DFT results

* Fe4O3F5 in Cmcm: HSE06 (remark: not the ground state) calculated band gap 0.00 eV
* PbZnO$_2$ in P2$_1$/m, No. 11: HSE06 calculated band gap 2.72 eV
* layered hexagonal AlN in P6$_3$/mmc, No. 194, relaxed from P63/mmc: PBE0@PBE calculated band gap 5.34 eV; vs experimental value: AlN (wurtzite, P63mc): band gap = 6.2 eV (300 K, direct)
* TiVO$_4$ in Pmc2$_1$, No. 26, +2% equibiaxial strain in (001): PBEsol calculated band gap 0.00 eV